Simulation summary

Ca$_{2}$LaSi$_{6}$ [P6/mmm, #191] | HSE (remark: doubtful) | D(E) averaged from about 0.2 eV below to about 0.2 eV above E$_{F}$: 0.478 states/eV per atom
Hf$_{3}$NbCN$_{3}$ [Pmmm, #47] | HSE | D(E) averaged from about 0.2 eV below to about 0.2 eV above E$_{F}$: 0.243 states/eV per atom | G$_{VRH}$: 179.7 GPa | E$_{Hill}$: 445.6 GPa | Voigt-Reuss-Hill Poisson ratio ν$_{VRH}$: 0.240 | longitudinal wave speed c$_{L}$ in a polycrystal: 6.537 km s⁻¹ | v$_{t}$ (polycrystal): 3.825 km s⁻¹